First-principles data

Formula & Symmetry & Method & Remark & Enthalpy of formation [eV atom⁻¹] \\
\hline
Zr2MoAu & No. 123 & r²SCAN+SOC & doubtful: it includes the strain energy of another functional's geometry & -0.39 \\